Computed values

* Al3Ca on amorphous Al2O3: r2SCAN (remark: a learned potential made the glass; this method failed a lab check: effective work function on HfO₂) effective work function of the metal on the dielectric 3.395 eV
* monolayer InSe on NbSe2: r2SCAN+rVV10 with HSE06 band edges (remark: this method failed a lab check: a barrier's change between two contacts, against spectra) n-type Schottky barrier 1.529 eV, p-type Schottky barrier 0.883 eV